First-principles data

TiSn2S6 (space group P-31m, no. 162), nanosheet, 2 ML
functional: HSE06+D3
computed minimum direct band gap: 1.545 eV

Ga3AlBAs5 (space group Imm2, no. 44), (100)-oriented surface, thickness t = 7.7 Å
functional: HSE06
computed minimum direct band gap: 1.415 eV

In2AlAs3 (space group Cmc2_1, no. 36), (110)-oriented surface, thickness t = 8.2 Å
functional: HSE06
computed minimum direct band gap: 2.050 eV

MgBeZn2Te4 (space group P3m1, no. 156)
functional: HISS
computed minimum direct band gap: 2.964 eV
directionally averaged hole effective mass (harmonic mean): 0.359 m0